[r2SCAN+rVV10] monolayer BN on a polar monolayer of α-In2Se3-type In2Te3, √3×√3 on 1×1 cells, rotated by 30°, the polar layer strained to fit, the polar layer's dipole away from BN, which lies on its sixfold side (remark: not checked against measurements): E_CBM(BN) − E_CBM(polar layer) = 3.957 eV, BN CB edge vs. vacuum below the polar layer = 0.160 eV
[LAK on r2SCAN geometries] amorphous In-Ga-Zn oxide (In:Ga:Zn = 2:1:1), O atom (bonded to 3 In; 3.97 Å from the defect) at an O vacancy holding two H (charge +2; as one H on metal and a hydroxyl; the missing O was bonded to 1 In, 1 Ga and 2 Zn; nearest metals In at 1.8 Å, Zn at 2.0 Å, Zn at 2.2 Å, Ga at 2.4 Å and Zn at 3.6 Å) (remark: such values missed their lab check; a learned potential made the glass): ¹⁷O quadrupole coupling C_Q (eQV_zz/h) = 4.84 MHz
[RPBE//rev-vdW-DF2] Al[CH3CH(CH2)CH3]2 adsorbate on the Al-terminated Al3Ta(110) slab (remark: the same calculation in rev-vdW-DF2 missed its lab check; some starts fell apart, so it may be short-lived): energy of formation from Al(s), CH4(g) and H2(g) = 6.63 eV
[r2SCAN-D4//ωB97X-D3(BJ)] gas-phase dissociative ionization e⁻ + AcOnBu → CH3CH2CH2CH2O + CH3CO⁺ + 2 e⁻, parent molecule: butyl acetate: thermochemical onset at 0 K = 11.05 eV
[HSE06 on r2SCAN+rVV10 geometries] Al0.75Sc0.25N in the NaCl (B1) structure with 18.8% hafnium on the metal sites and compensating metal vacancies on 6.25% of them, stress-free, one quasi-random Al24Sc12Hf9N48 cell (remark: not checked against measurements): ΔEv relative to wurtzite (anion alignment) = 0.11 eV, conduction band minimum relative to that of the wurtzite phase, anion-aligned = -1.17 eV
[r2SCAN] amorphous InGaZnO4, O atom (bonded to 2 In and 1 Ga; 3.39 Å from the defect) at interstitial H (charge -1; as H on metal; nearest metals In at 2.1 Å, In at 2.1 Å, Zn at 2.7 Å, Ga at 2.7 Å and In at 2.7 Å) (remark: not checked against measurements; a learned potential made the glass; usually not the lowest form at this charge; without the cell's charged background, about 0.2 eV higher per unit of positive charge; with the core hole its sign may differ): O 1s binding energy shift in the initial-state approximation, relative to the O mean in the pristine film = -0.27 eV, O 1s binding energy shift in the initial-state approximation, relative to the same atom without the defect = -0.28 eV
[ωB97X-D3(BJ)] Ga(CH3)3 + TiCl4 → Ga(CH3)2Cl + Ti(CH3)Cl3 ligand-exchange transition state in the gas phase, singlet path, step 2 of 2: imag. freq. (abs. value) = 26 cm^-1, Hirshfeld group charge Q of the atoms originating from the first reactant = 0.21 e
[transition-state theory with Eckart tunneling on r2SCAN-D4//ωB97X-D3(BJ)] MoCl3 + SiH3Cl abstraction channel of the gas-phase MoCl4 + SiH3 reaction (remark: not checked against measurements; in ωB97M-V at 300 °C it's limited by collisions, so only an upper bound; overstated, as the saddle lies below the reactants): base-10 logarithm of the limiting high-pressure rate constant k∞ in cm³ molecule⁻¹ s⁻¹ at 100 °C = -10.2, base-10 logarithm of the limiting high-pressure rate constant k∞ in cm³ molecule⁻¹ s⁻¹ at 200 °C = -10.9, base-10 logarithm of the limiting high-pressure rate constant k∞ in cm³ molecule⁻¹ s⁻¹ at 300 °C = -11.4, base-10 logarithm of the limiting high-pressure rate constant k∞ in cm³ molecule⁻¹ s⁻¹ at 400 °C = -11.7
[r2SCAN+rVV10] tetragonal (P42/nmc) ZrO2 with Ge on 3.12% of the cation sites and Ti on 3.12% of the cation sites, stress-free, one quasi-random Zr30GeTiO64 cell (remark: the cell is held, and may deform if free): average Born effective charge of Ge = 3.91 e, average Born effective charge of Zr = 5.44 e, average Born effective charge of Ti = 5.14 e, average Born effective charge of O = -2.69 e
[ωB97X-D3(BJ)] gaseous TiCl4(PH3)⁻, doublet, anion of: tetrachloro(phosphine)titanium: shortest distance from the central titanium atom to a ligand chlorine atom = 2.310 angstrom, longest Ti(center)–Cl(ligand) distance = 2.321 angstrom, distance between Ti and P = 2.630 angstrom, smallest chlorine–titanium–chlorine angle = 97 degrees, ∠(Cl–Ti–Cl)_max = 121 degrees, narrowest Cl–Ti–P angle = 78 degrees
[r2SCAN+rVV10//rev-vdW-DF2] reaction Al(C2H5)(dmap)* → Al(dmap)* + C2H5* on Al-terminated θ-CuAl2(001), dmap: 1-dimethylamino-2-propoxide (remark: the same calculation in rev-vdW-DF2 missed its lab check): barrier height from the adsorbed reactant to the transition state = 0.48 eV
[LDA] an α-In2Se3-type monolayer of Ga2Se3 at the transition state of uniform reversal with its dipole opposite to the polar form's, the polar form is taken with its fourfold metal below and sixfold above, in an applied vertical field D/ε0, positive upward, atoms held fixed (remark: not checked against measurements): energy at 2 V/nm minus that of the polar form in the same field = 74.48 meV per 5-atom cell
[r2SCAN+rVV10] antipolar orthorhombic (Pbca) Hf0.5Zr0.5O2 with Pb on 6.25% of the cation sites and compensating vacancies on 3.12% of the O sites, stress-free, one quasi-random Hf15Zr15Pb2O62 cell: volume per cation = 33.60 Å^3
[LAK ΔSCF on r2SCAN geometries] Ti3AlC(001)/m-HfO2(001)/Ti3AlC(001) MIM structure, C atom (bonded to 6 Ti at 2.02 to 2.16 Å; 4.0 Å from the defect's centre; 2.0 Å into the electrode from the electrode's outer plane) at O on C's site (2.1 Å into the electrode from the electrode's outer plane) in a stack (remark: atoms' shifts narrowly missed their lab check; one small model of the interface; the stack's own moments are left out): C 1s binding energy relative to the Fermi level, calibrated to one measured line = 282.07 eV, C 1s CLS vs. the average BE in the defect-free electrode interior = 0.07 eV
[PBEsol] 3C-SiC, copper-for-carbon substitution (Cu_{C}), charge +3, Cu relaxed off the site, like an interstitial beside a vacancy (remark: from a small supercell, whose images affect the defect strongly): minimum principal value of the onsite force-constant tensor Φii of the copper atom = 8.8 eV/Å², middle eigenvalue of the on-site force-constant matrix of Cu = 14.2 eV/Å², on-site IFC of Cu (stiffest axis) = 14.2 eV/Å²
[ωB97M-V//ωB97X-D3(BJ)] gaseous IrF2(OH)⁻, doublet, anion of: difluoro(hydroxo)iridium: electronic energy of the quartet relative to the doublet = 0.17 eV
[rev-vdW-DF2] reaction Me-amd* → CH3NC(CH3)NCH2* + H* on Ru/Si-terminated CsCl-type RuSi(110), Me-amd: N,N'-dimethylacetamidinate (remark: not checked against measurements): reaction energy with each species adsorbed separately = 0.39 eV
[optB88-vdW//rev-vdW-DF2] adsorbed CHC on Co/Si-terminated CoSi2(110) (remark: the same calculation in rev-vdW-DF2 missed its lab check): formation energy (reference species: CH4(g), H2(g)) = 3.13 eV
[PBEsol on HSE06 geometries] wurtzite ZnO [P63mc], P on O's site, charge 0, spin 1/2, about C1 symmetry, nucleus: Zn with 3 O at 1.94 to 1.97 Å and 1 P at 2.27 Å, 2.27 Å from the atom with the most spin (remark: the isotropic part lacks core polarization): isotropic hyperfine coupling constant of ⁶⁷Zn = 9.85 MHz, axial hyperfine parameter b(⁶⁷Zn) (where A∥ = a + 2b) = 5.23 MHz
[r2SCAN+rVV10] Si0.5Ge0.5(100)-(2×1) slab with every dimer atom bonded to a single H, etch step (*Ge)(*GeH)(*Si)SiH + H(g) → (*Ge)(*Si)SiH2 + *GeH• (H• breaking the Si-Ge dimer bond, from the Si side), at a site where one Si atom starts bonded to H at 1.49, Si at 2.36, Ge at 2.40, Ge at 2.45 Å, 1.22 nm² cell (remark: not checked against measurements; one random arrangement of the alloy): E(product) − E(separated reactants) = -1.48 eV
[ωB97M-V//ωB97X-D3(BJ)] gaseous RuH(PF3)2, name: hydridobis(trifluorophosphine)ruthenium: spin multiplicity of the ground state = 2
[PBEsol] a 4-atom Ag cluster on bare cubic TaN(100), distorted, unreacted with the surface (remark: the same calculation in r2SCAN+rVV10 missed its lab check; a soft, vacancy-free slab, unlike the real crystal): energy of the heaped or upright form less the flat-lying form = 0.58 eV
[r2SCAN-D4/SMD//B3LYP-D4 with no outer waters and a literature proton hydration energy] aqueous equilibrium [Ce(OH)(H2O)7]³⁺ ⇌ [CeO(H2O)6]²⁺ + H2O + H⁺ (remark: the same calculation in ωB97M-V/SMD missed its lab check; the method's mean absolute error on like measurements is 4.0 log units): negative base-10 logarithm of the acid dissociation constant at 25 °C = -1.5
[LC-ωPBE-D3(BJ)/SMD//B3LYP-D4] Si–N bond cleavage by aqueous OH⁻ in the silicon nitride cluster model Si(NH2)3-NHSi(OH)3, 3 further explicit waters, etchant at 1 mol/L, an alternative to the lowest path found, associative path (remark: this method missed its lab check; ωB97M-V's Si-N barriers are far below those from measured etch rates): activation free energy at 25 °C (largest rise from the reactants or any earlier minimum) = 57.8 kJ mol⁻¹